Calculations on Pb2GeTe2F2 in P-4m2 with BLYP yield a V/N of 28.5 Å³ per atom.

Calculations on H3Hf3I3SeTe2 in Cm with DFT (LDA) yield a V/N of 20.6 Å³ per atom.

With DFT-r2SCAN, we obtain for Al2CuV in P4/mmm (lattice fixed to that of VPtAl2) an electrical resistivity at 300 K of 11.2 uOhm cm.

With DFT-PBEsol, we obtain for AuBa2CuO4 in P4/mmm an a-axis lattice constant of 3.800 Å, a unit cell dimension c of 9.125 Å, a volumetric mass density of 7.550 g/cc, an average nearest-neighbor distance of 2.131 Å, a shortest center-to-vertex distance in the Cu coordination polyhedron of 1.900 Å and a longest Cu–neighbour distance in the first coordination sphere of 1.900 Å.

With PET-OMAD-S (machine-learned potential), we obtain for AlGaNP in P222_1 a V/N of 15.1 Å³ per atom.

Calculations on LaP2Y in P4/mmm with mBEEF (remark: doubtful: so small a gap may close between the k-points) yield a calculated band gap Eg of 0.09 eV.

With DFT-PBEsol, we obtain for AuK5O2Se in P4/mmm a V/N of 27.7 Å³ per atom.

With r²SCAN+rVV10, we obtain for HfS4V in P-6m2 (remark: doubtful: it includes the strain energy of another functional's geometry) an E_form of -1.30 eV atom⁻¹.

With DFT-PBEsol, we obtain for CdZnSn2Sb4 in I-4 (at 4.5 GPa) a V/N of 30.0 Å³ per atom.

Calculations on GeIn4S3 in I4/mmm with HSE12 yield a single-crystal elastic constant C33 of 129.6 GPa, a single-crystal elastic constant C44 of 33.24 GPa, a Poisson's ratio from the Hill-averaged bulk and shear moduli of 0.275, an isotropic aggregate VP of 4.448 km/s, a vt (polycrystal) of 2.477 km/s and an elastic Debye temperature θD of 293.2 K.

Calculations on C2SiTi in P6_3mc with DFT-PBEsol yield an elastic Debye temperature θD of 679.3 K.

Calculations on In2Ni in I4/mcm with DFT-r2SCAN yield an E_form of -0.14 eV atom⁻¹.